Relaxed structures from a DFT study of interstitial O near the interface of amorphous Al2O3 on amorphous InGaZnO4

They can include metastable forms and reference structures, such as a clean host or a free molecule. Learned potentials proposed many of the starting structures, and made any amorphous part.

A periodic cell (Al104Ga40In40O317Zn40), relaxed in HSE06:
541
Lattice="11 11 0 -11 11 0 0 0 25.6374" pbc="T T T"
Ga -2.741 14.65 0.15
O -3.416 9.478 0.214
O 7.598 9.45 0.208
O 0.277 9.908 0.222
O 0.28 20.929 0.234
Ga -2.683 3.756 0.302
In 2.601 14.963 0.44
In 2.645 3.998 0.5
O -1.942 16.389 0.502
O -5.288 7.21 0.623
Zn 6.899 11.202 0.631
Zn 3.529 11.571 0.65
O 5.721 7.203 0.662
Zn -4.107 11.228 0.666
Zn -7.441 11.59 0.66
In -7.392 7.553 1.046
In -1.585 9.092 1.037
In -1.574 20.072 1.044
Ga -5.309 5.321 1.051
O -2.001 5.329 1.075
In 3.604 7.49 1.058
O 1.406 7.706 1.115
O 1.438 18.757 1.103
In -0.032 6.139 1.162
O 5.835 14.216 1.161
O -5.1 14.271 1.179
Ga -5.151 16.357 1.207
O 3.836 16.417 1.249
In 0.036 17.184 1.155
O 3.926 5.397 1.289
O -3.025 16.548 1.459
O -1.905 2.686 1.613
Zn 0.012 2.896 1.613
O -7.628 9.843 1.567
O 3.334 9.849 1.559
O -7.924 13.244 1.646
O 3.025 13.238 1.616
O -1.905 13.871 1.588
Zn 0.01 13.907 1.56
O 0.407 0.96 1.737
O 0.345 11.981 1.686
Zn 1.468 9.632 1.818
Zn -9.505 9.702 1.816
O 0.926 4.482 2.204
O 0.861 15.513 2.203
O -5.188 11.336 2.335
O 5.834 11.278 2.316
O -1.365 7.557 2.512
O 8.834 10.522 2.506
O -2.199 10.598 2.463
O -1.259 18.492 2.511
Ga 5.843 13.1 2.556
Ga -5.176 13.163 2.584
O -4.616 5.572 2.838
Zn -2.555 5.803 2.921
O -6.682 7.724 3.055
O 4.216 7.755 3.078
Ga -0.633 11.318 3.074
Ga 10.385 11.291 3.093
O -4.797 16.637 3.091
Zn -2.581 17.004 3.293
In 4.259 9.901 3.439
Ga -8.156 13.04 3.441
Ga 2.853 13.037 3.419
Zn -2.136 2.858 3.519
O 0.398 9.738 3.477
In -6.705 9.904 3.452
Zn -2.165 13.945 3.484
O 0.448 20.735 3.494
O 1.004 6.713 3.716
O 1.139 17.738 3.693
O 7.183 13.035 3.814
O -3.813 13.085 3.82
O -6.4 13.674 3.91
O 4.619 13.653 3.861
Ga -0.172 18.989 3.946
Ga 1.304 4.872 4.002
Ga -0.291 7.999 3.954
Zn 5.023 15.666 3.967
Ga 1.38 15.891 3.962
In -3.614 10.943 4.12
In 7.387 10.892 4.137
O -8.086 11.358 4.109
O 2.891 11.359 4.108
Zn -6.092 15.676 4.11
O -1.705 4.555 4.259
Zn 2.812 7.148 4.254
In -4.972 7.345 4.27
Zn 2.948 18.118 4.28
O 1.633 3.006 4.388
In 5.923 7.35 4.362
O -4.948 9.4 4.383
O 6 9.4 4.416
O 1.66 14.025 4.358
O -1.682 15.563 4.366
O -0.888 1.443 4.497
O -0.884 12.489 4.468
O 3.137 5.216 4.642
O 3.242 16.176 4.552
O -3.104 6.914 5.002
Zn -9.354 10.198 5.043
Zn 1.594 10.2 5.027
O -8.001 8.841 5.128
O -3.144 17.892 5.06
O 2.933 8.839 5.156
O -2.255 10.102 5.498
O 8.739 10.057 5.525
Ga 5.701 13.394 5.501
O 6.176 15.195 5.519
Ga -5.344 13.397 5.554
Zn 0.099 14.003 5.645
O -4.859 15.185 5.64
Zn 0.109 2.939 5.691
O -0.38 19.089 5.731
O -0.395 8.135 5.75
O 0.794 4.901 5.917
O -4.473 11.864 5.927
O 6.573 11.87 5.942
O 0.877 15.929 5.873
In -2.762 5.018 5.953
O -5.94 6.85 6.109
In -2.773 15.96 6.053
O 5.014 6.845 6.187
In 2.735 4.051 6.43
In 2.789 15.024 6.353
In 9.757 11.529 6.505
In -1.238 11.579 6.476
In -2.369 8.255 6.565
O -6.911 13.327 6.618
O 4.13 13.314 6.574
In -2.33 19.226 6.608
Zn 0.244 6.556 6.729
O -10.177 10.735 6.729
O 0.804 10.752 6.726
Zn 0.282 17.538 6.728
In -7.12 8.306 6.94
O -1.293 2.585 7.046
In 3.808 8.302 6.962
O -1.3 13.642 7.027
Zn 2.723 11.944 7.116
O 1.458 2.534 7.218
Zn -8.29 11.94 7.152
O 1.469 13.542 7.167
O -6.861 10.4 7.316
O 4.138 10.398 7.308
Zn -5.377 5.402 7.375
O -1.642 6.332 7.374
Zn -5.397 16.393 7.431
O -1.601 17.297 7.398
O 1.691 7.703 7.635
O 1.735 18.698 7.61
In -4.643 10.831 7.676
In 6.357 10.812 7.671
O -3.58 4.437 7.78
O -3.96 8.827 7.806
O 7.054 8.811 7.822
Ga 0.792 9.327 7.924
O -3.585 15.443 7.883
Ga 0.82 20.307 7.924
O 3.953 4.495 8.047
O 3.982 15.494 7.985
O -2.569 11.437 8.142
O 8.424 11.413 8.168
In -2.917 13.557 8.546
In 8.072 13.561 8.51
Ga 4.407 13.724 8.549
O 6.071 12.89 8.65
Ga -6.606 13.716 8.585
O -0.875 20.043 8.631
O -0.887 9.077 8.673
O -4.933 12.889 8.661
In 0.221 3.022 8.843
In 0.246 14.027 8.805
Zn -2.47 5.522 9.014
O -6.805 8.328 9.035
O 4.168 8.341 9.051
O -7.679 12.163 9.141
O 3.32 12.184 9.113
Zn -2.413 16.508 9.065
Ga -7.121 10.22 9.209
Ga 3.871 10.236 9.199
O -5.091 6.116 9.271
O 5.877 6.128 9.304
O -9.035 9.765 9.361
O 1.955 9.785 9.352
O -0.047 12.103 9.541
O -0.045 1.09 9.566
O -1.582 3.8 9.64
Zn 2.229 7.617 9.607
In -4.707 8.143 9.647
Zn 2.248 18.588 9.577
In 6.273 8.146 9.651
O -1.543 14.784 9.657
O -5.302 10.381 9.794
O 5.686 10.391 9.791
O 1.651 3.899 10.036
In -1.637 10.919 9.978
In 9.347 10.935 10.006
O 1.666 14.9 10.014
Zn 1.652 11.526 10.144
Ga -1.019 18.908 10.145
O -2.691 7.068 10.233
Ga -1.03 7.915 10.169
Zn -9.346 11.504 10.163
O -2.679 18.062 10.239
Ga 4.669 5.293 10.387
O 0.467 6.934 10.417
O -6.499 14.433 10.397
O 4.514 14.442 10.364
Ga 4.699 16.299 10.372
O 0.477 17.919 10.393
Zn -4.867 12.233 10.564
Zn 6.122 12.249 10.555
O -2.913 12.496 10.596
O 8.074 12.513 10.598
O 3.192 6.431 10.786
O 3.216 17.431 10.769
Ga 2.849 3.023 11.209
Ga 2.868 14.025 11.185
O -1.267 9.382 11.328
O -1.253 20.375 11.306
In 1.184 5.335 11.622
In 1.187 16.321 11.606
In -1.82 2.85 11.748
O -8.832 12.415 11.734
O 2.178 12.421 11.718
In -1.803 13.833 11.752
O -7.619 9.368 11.861
O 3.374 9.361 11.864
O -5.56 5.935 12.031
O 5.426 5.934 12.043
Zn -3.462 6.278 11.984
Ga -6.779 7.521 11.988
Ga 4.215 7.519 11.995
O -5.109 8.485 11.964
O 5.884 8.486 11.957
Zn -3.472 17.266 11.978
O -5.746 12.213 12.248
O 5.246 12.219 12.243
O -0.07 3.704 12.268
O -0.053 14.689 12.268
O -2.894 4.523 12.407
Zn -6.007 10.328 12.428
Zn 4.984 10.332 12.418
O -2.887 15.513 12.398
O 2.831 4.264 12.532
O 2.845 15.264 12.51
O -0.877 1.091 12.797
O -0.864 12.086 12.807
Ga 0.943 1.264 13.084
Ga -1.209 8.943 13.129
Ga 0.958 12.272 13.075
Ga -1.21 19.931 13.105
O -2.702 7.756 13.225
O -2.708 18.756 13.211
Ga -8.715 9.115 13.347
O 0.541 8.28 13.445
Ga 2.284 9.11 13.353
Zn 4.352 15.9 13.443
O 0.542 19.276 13.425
Zn 4.349 4.894 13.451
O 3.262 7.356 13.532
O 3.267 18.358 13.523
O 0.604 16.61 13.649
O 0.591 5.616 13.666
Ga -5.058 13.035 13.701
Ga 5.934 13.038 13.699
Ga -4.313 8.435 13.774
Ga 6.682 8.435 13.764
O -3.207 13.18 13.784
O 7.784 13.185 13.783
O -9.472 10.745 13.939
O 1.548 10.755 13.931
O -5.123 14.836 14.029
O 5.871 14.839 14.031
Al 0.054 3.999 14.053
Al -3.249 4.059 14.07
O -4.753 10.183 14.084
O 6.242 10.184 14.076
Al 0.067 14.995 14.053
Al -3.24 15.054 14.063
O 1.011 2.545 14.347
O 1.03 13.544 14.346
O -1.508 9.934 14.624
O 9.488 9.935 14.592
Al 0.65 6.984 14.675
Al 0.656 17.979 14.653
In -1.69 12.063 14.802
In 9.301 12.066 14.795
O -1.547 14.815 14.844
O -1.557 3.816 14.85
O -3.527 5.579 15.047
O -3.523 16.573 15.042
O -7.887 9.23 15.12
O 3.121 9.23 15.124
O -5.254 7.604 15.228
O 5.752 7.602 15.225
Al -7.349 7.507 15.335
Al 3.651 7.505 15.341
O 4.136 5.697 15.361
O -5.678 12.448 15.382
O 5.32 12.448 15.382
O 4.135 16.699 15.355
O -0.793 7.236 15.635
O -0.796 18.23 15.598
Al -9.052 10.429 15.681
Al 1.962 10.441 15.67
Al -4.812 10.93 15.682
Al 6.185 10.928 15.676
O 3.08 3.404 15.85
Al -5.164 5.684 15.832
O 1.983 6.772 15.764
Al -5.161 16.681 15.828
O 1.981 17.775 15.751
O 3.086 14.409 15.854
Al -1.164 19.965 16.041
Al 1.41 2.527 16.096
O 0.675 4.267 16.135
Al 2.46 5.049 16.104
Al -2.36 6.491 16.068
Al -1.161 8.972 16.09
Al 1.421 13.53 16.095
O 0.68 15.271 16.123
Al 2.462 16.054 16.099
Al -2.355 17.486 16.059
O -3.175 11.317 16.227
O 7.825 11.312 16.221
O -8.763 11.998 16.322
O 2.259 12.004 16.322
O -2.81 8.245 16.373
O 8.202 8.243 16.37
O 0.482 9.664 16.379
Al -6.398 13.758 16.422
Al 4.607 13.76 16.424
O 0.46 20.654 16.392
O -0.47 1.873 16.459
O -0.457 12.876 16.458
Al -1.168 3.575 16.669
Al -1.158 14.578 16.665
O -5.465 9.749 16.802
O 5.541 9.745 16.798
O -5.242 15.095 16.784
O 5.757 15.098 16.784
Al -4.488 8.213 16.935
Al 6.523 8.213 16.931
O -2.069 5.138 17.202
O -2.909 13.806 17.238
O 8.082 13.801 17.246
O -2.057 16.141 17.198
O -7.031 7.665 17.296
O 3.97 7.661 17.301
O -4.339 6.386 17.367
O -4.328 17.385 17.359
Al -3.707 4.314 17.626
Al -3.7 15.318 17.617
O -8.279 10.154 17.692
O 2.74 10.164 17.702
Al -6.81 9.312 17.846
Al 4.2 9.307 17.849
Al 7.905 12.146 17.777
Al -3.095 12.155 17.778
O 2.535 5.211 17.873
O -6.712 12.919 17.925
O 4.308 12.933 17.939
O 2.534 16.221 17.866
O 1.538 2.575 18.074
Al 0.997 9.582 18.087
O 1.548 13.579 18.07
Al 0.979 20.573 18.105
Al -8.373 12.046 18.152
Al 2.647 12.056 18.151
Al 2.737 6.877 18.338
Al 2.747 17.88 18.343
O -0.681 3.509 18.504
O -0.81 9.09 18.541
O -0.672 14.511 18.502
Al -0.112 1.789 18.649
Al 1.147 4.307 18.622
O 1.378 7.948 18.566
O -4.509 11.534 18.647
Al -0.102 12.793 18.646
Al 1.161 15.311 18.628
O 1.384 18.94 18.583
O -0.797 20.085 18.599
O -4.263 8.488 18.716
O 6.747 8.49 18.711
O 6.495 11.527 18.651
O -1.665 11.814 18.748
O -10.128 11.205 18.838
O 0.874 11.204 18.832
O 9.33 11.804 18.754
O 0.116 5.748 18.878
O 0.123 16.744 18.904
Al -3.788 6.78 19.145
Al -3.787 17.78 19.141
Al -1.538 5.047 19.211
Al -1.532 16.041 19.223
O -3.527 4.738 19.334
O -2.052 6.833 19.328
Al -0.3 7.435 19.27
O -3.526 15.733 19.326
O -2.053 17.821 19.342
Al -0.301 18.43 19.297
Al -5.895 12.492 19.459
Al 5.13 12.503 19.477
O -6.442 9.349 19.625
O 4.56 9.341 19.631
Al -1.507 10.302 19.641
Al 9.483 10.301 19.665
Al -4.611 9.964 19.787
Al 6.387 9.957 19.794
O -7.651 11.861 19.885
O 3.348 11.879 19.888
O 3.493 17.742 19.945
O 3.457 6.744 19.951
O 1.861 4.253 20.341
O 5.943 6.381 20.323
O 1.911 15.249 20.325
O -5.027 6.387 20.36
O 0.466 12.917 20.45
O -5.042 13.804 20.417
O 0.444 1.915 20.451
O -2.994 10.17 20.491
O 7.996 10.165 20.512
O 6 13.796 20.459
Al -6.13 7.768 20.731
Al 4.851 7.758 20.737
Al -10.035 11.202 20.727
Al 0.983 11.197 20.713
O -8.952 9.756 20.843
O 2.072 9.75 20.841
Al -4.856 15.62 20.754
Al 6.172 15.62 20.791
O -1.223 4.71 20.941
Al 3.762 10.459 20.942
O -5.417 11.346 20.881
O 5.576 11.346 20.881
O 0.119 7.469 20.995
Al -7.254 10.437 20.955
O -1.212 15.687 20.954
O 0.105 18.464 21.021
Al 2.948 5.471 21.052
O -0.546 10.363 21.069
Al 2.973 16.48 21.051
O -0.566 21.382 21.099
O -4.781 8.791 21.446
O 6.209 8.77 21.448
Al 1.29 3.007 21.469
Al 1.34 14.006 21.453
O 4.374 4.566 21.625
O 4.396 15.572 21.637
Al 0.067 5.779 21.803
Al 1.677 8.163 21.763
Al 6.616 12.65 21.814
Al -4.423 12.668 21.759
Al 0.083 16.766 21.828
Al 1.661 19.175 21.767
O 3.623 8.246 22.002
O -7.361 8.3 21.979
Al -3.388 9.618 22.12
Al 7.601 9.599 22.136
O 1.863 17.308 22.14
O 1.833 6.278 22.154
O -2.764 13.306 22.159
O 8.275 13.343 22.25
O -3.807 15.846 22.243
O -3.801 4.854 22.309
Al -2.159 15.125 22.34
Al -2.113 4.202 22.394
O -10.002 11.468 22.537
O 1.008 11.451 22.522
O 2.722 13.43 22.471
O -8.318 13.452 22.479
O 0.439 3.979 22.638
O 0.538 15.014 22.619
O -7.128 10.947 22.754
O 3.872 10.917 22.751
Al -0.377 10.216 22.852
Al -6.861 14.348 22.89
Al 4.165 14.346 22.892
Al -0.397 21.238 22.877
O -1.927 9.058 22.965
O -3.947 11.124 23.01
O 6.999 11.092 22.998
O -1.937 20.051 22.995
O -1.199 5.936 23.085
O -5.409 13.349 23.093
O 5.627 13.381 23.121
O -1.155 16.919 23.123
O 0.779 8.841 23.266
Al 2.475 11.842 23.287
Al -8.533 11.859 23.301
O 0.779 19.871 23.268
O -5.94 6.501 23.576
O 5.054 6.453 23.582
Al 4.164 7.912 23.626
Al -6.825 7.969 23.606
Al -4.411 5.772 23.705
Al 5.359 10.825 23.718
Al -5.626 10.898 23.714
Al -4.415 16.723 23.672
Al -1.701 7.458 23.756
Al -2.359 12.605 23.765
Al -1.701 18.432 23.778
Al 8.712 12.73 23.868
O -1.016 11.485 24.135
O -1.678 14.454 24.067
O -1.681 3.55 24.201
O -3.398 7.168 24.185
O 5.387 9.121 24.237
O -5.603 9.178 24.219
O 9.99 11.524 24.178
O -3.408 18.125 24.178
Al 0.113 3.929 24.332
Al 0.077 14.937 24.28
O -6.952 14.457 24.653
O 4.079 14.475 24.655
O 2.86 19.09 24.741
O 2.849 8.042 24.762
O 2.134 11.544 24.943
O -4.32 15.466 24.941
Al 1.059 8.389 25.005
O -8.854 11.546 24.962
Al 5.727 13.638 25.011
Al -5.274 13.71 24.997
Al 1.073 19.436 24.998
O -4.3 4.627 25.103
O -3.475 12.909 25.145
O 1.023 5.117 25.236
O -0.718 7.661 25.222
Al -4.429 8.236 25.164
Al 6.578 8.193 25.177
O -5.792 11.849 25.219
O 5.196 11.806 25.207
O 7.51 12.959 25.173
O 0.994 16.11 25.223
O -0.694 18.692 25.227
O 0.549 2.559 25.331
O 0.55 13.565 25.283
Al 0.436 0.749 25.49
Al 0.42 11.741 25.457
